Simulation summary

| Formula | Space group | Case | Functional | Remark | Ionization potential [eV] |
|---|---|---|---|---|---|
| CaAgAsO4 | I-4 | (100) surface, 5.6 Å film | HSE | - | 7.37 |
| PbO | P212121 | (010) surface, 8.2 Å film | LDA | - | 4.68 |
| In5P2As3 | C2 | (100) facet, t_film = 14.2 Å | HSE | - | 4.88 |
| Ga2SeS | - | S_Ga⁰ (next to 1 Ga, 2 S and 1 Se) in a sheet, simulation box of 32 atoms | PBEsol+D3 | doubtful | 5.52 |
| InAl2NAs2 | P3m1 | (11-20) facet, t_film = 7.7 Å | HSE | - | 5.77 |
| Sb4SSeTe4 | Cm | two-dimensional structure, 1 ML | HSE06@PBE | doubtful | 5.05 |
| At | Cmce | two-dimensional structure, 1 ML | PBEsol+D3(BJ) | - | 5.77 |
| RbNaTlBi | - | film with its surfaces parallel to the (11-20) planes, around 11 Å in thickness, indices relative to the ordered structure's axes, outermost Na exchanged for Li | GGA-PBEsol | - | 3.14 |
| CsK2Br3 | Immm | (010) facet, t_film = 3.4 Å | PBEsol+D3(BJ) | - | 5.71 |
| Li2SrSnSe4 | I-42m | (100) surface, 7.0 Å film | PBEsol+D3(BJ) | - | 6.17 |
| Cu2HfSSe2 | C2/m | (001) facet, t_film = 19.9 Å | GGA-PBEsol | - | 4.46 |
| Rb2PdBr4Cl2 | I4/mmm | (101) surface, 5.9 Å film | rev-vdW-DF2 | - | 6.26 |